Calculated properties

DD-r²SCANH with spin-orbit coupling predicts that Pb2V2O5(SeO3)2 [P-1] (single point on the r2SCAN geometry) has a calculated band gap of 4.21 eV. Measurements on Pb2V2O5(SeO3)2 (triclinic) find a band gap of 2.39 eV.